DFT results

- PtN$_2$ (platinum nitride) [Pa$\bar{3}$, cubic], substitutional F on the N site (FN), 1-in-16 replacement: PBEsol (remark: doubtful: the moment doesn't fit the electron count, so bands are partly filled on this k-mesh) total spin moment m$_s$ of the cell 1.029 Bohr magnetons, maximum local spin moment 0.585 Bohr magnetons